DFT results

Compound; Space group; Case; Theory; Remark; Result
ordered ScPd4ZnIn0.5Ga1.5; Immm; -; optB88-vdW; doubtful: it includes the strain energy of another functional's geometry; mixing energy relative to ScPd4ZnGa2 and ScPd4ZnIn2 in the Immm structure 5.024 meV/atom
CaPd5Sc4(110) surface; P4/mmm; film thickness 9.4 Å; vdW-DF3-opt2; -; calculated band gap 0.00 eV